With HISS, we obtain for interstitial H near the interface of amorphous Al2O3 on ZnO(11-20) (0.8 Å from interface 1 on the ZnO side, binds 1 O when charged +1 and 2 Zn when charged -1) (remark: one site in one model; shallow levels aren't counted; its depth differs with its charge) a charge state with the lowest formation energy at every Fermi level in the ZnO gap of 1 e.